Formula  System  Method  Remark  Result
zinc blende GaN with Ca on 25% of the cation sites and Nb on 12.5% of the cation sites  stress-free, one quasi-random Ga30Ca12Nb6N48 cell  LDA  not checked against measurements  lattice constant a 4.668 Å
GaN:Be,Ti (16.7 and 16.7 cat%, respectively), layered hexagonal structure with the layers fixed flat  fully relaxed Ga32Be8Ti8N48 supercell, one special quasi-random structure  r²SCAN  not checked against measurements  lattice constant a 3.252 Å; lattice parameter c 4.683 Å
wurtzite-structure GaN containing 8.33 at.% calcium and 8.33 at.% silicon relative to total cations  (0001) film, biaxial strain ε = 0%, one quasi-random cation arrangement in a Ga40Ca4Si4N48 cell  LDA  not checked against measurements  lattice constant a 3.176 Å; lattice parameter c 5.173 Å
polar orthorhombic ZrO2 (space group Pca2_1) with 6.25% of the cations replaced by Y and 3.12% of the anions replaced by Cl  fully relaxed Zr30Y2O62Cl2 supercell, one special quasi-random structure  PBEsol  not checked against measurements  lattice constant a 5.297 Å; cell parameter b 5.101 Å; lattice parameter c 5.109 Å